DFT results

[HSE06 hybrid DFT] BaCdGa2Al (space group I-4m2): density of states N(E) averaged over approximately E_F ± 0.2 eV = 0.256 states/eV per atom, polycrystalline shear modulus in the Voigt-Reuss-Hill approximation = 39.95 GPa, E_Hill = 94.89 GPa, C11 = 96.65 GPa, C12 = 23.75 GPa, C13 = 30.07 GPa
[r2SCAN meta-GGA] Ta2Nb2CN (space group P3m1), (11-20)-plane biaxial strain: +2%: density of states N(E) averaged over approximately E_F ± 0.2 eV = 0.391 states/eV per atom, elastic strain energy = 16.71 meV atom⁻¹, mean biaxial stress (tension positive) = 9.491 GPa
[r2SCAN-L] α′-Ag3In, +3.38% [001]/[110] shear strain: density of states N(E) averaged over approximately E_F ± 0.2 eV = 0.310 states/eV per atom, Fermi-surface average of v_F = 11.94 10⁵ m/s, shearing stress = 0.682 GPa
[HSEsol] VGe2 (space group I4/mmm): density of states N(E) averaged over approximately E_F ± 0.2 eV = 0.317 states/eV per atom, Fermi-surface average of v_F = 6.433 10⁵ m/s